Computed values

Formula	Symmetry	System	Theory	Remark	Result
Si	Fd-3m	O on Si's site at the 90° Shockley partial, Burgers vector 1/6⟨112⟩, line along ⟨110⟩, glide plane (111), core structure: glide set, with the double-period reconstruction, one defect per 15.4 Å of line	DFT-r2SCAN	-	distance between O and its closest neighboring atom at the core, charge 0 1.67 angstrom; Löwdin atomic charge of O at the dislocation core (defect charge state 0) -0.78 e; lowest-energy site to core center distance (q = 0) 1.1 angstrom; excess Voronoi volume of its most stable site in the clean dislocation core, for charge state 0 0.8 %
HZO	Pc	Si_{Hf}–O_{i} complex, polar orthorhombic phase, Hf and Zr in alternate (001) planes, charge +1, spin 1/2, about C1 symmetry, nucleus: Hf with 7 O at 2.02 to 2.28 Å, 3.1 Å from the atom with the most spin	r2SCAN on HSE06 geometries	this charge is never the stable one; the isotropic part lacks core polarization	¹⁷⁷Hf isotropic hyperfine parameter a_iso 11.9 MHz; ¹⁷⁷Hf dipolar HFC A_dip (A∥ = A_iso + 2A_dip) 4.54 MHz